Simulation summary

NbGaBa2O6 (No. 225), Ga-on-Nb antisite defect by r2SCAN with HSE06 band edges => (2-/-) charge transition level above the VBM 1.13 eV, (2-/-) charge transition level below the CBM 3.68 eV
Pt4Cu3Si (I4/mmm) by DFT-r2SCAN => main component Vzz of the EFG tensor at Pt -14.1 ×10²¹ V/m², Pt-site field-gradient asymmetry parameter 0.70
Mg2TiO4 (P4122), Ti vacancy by r2SCAN with HSE06 band edges => number of unpaired electrons in the +2 charge state 2
AlTaO4 (Pbcn), W on Ta's site, in the growth that favours it most by r2SCAN with HSE06 band edges => defect formation energy ΔHD,q (q = +1, EF = EV) -2.92 eV, defect formation energy ΔHD,q (q = 0, EF = EV) 0.80 eV, defect formation energy ΔHD,q (q = -1, EF = EV) 4.92 eV, defect formation energy ΔHD,q (q = -2, EF = EV) 9.63 eV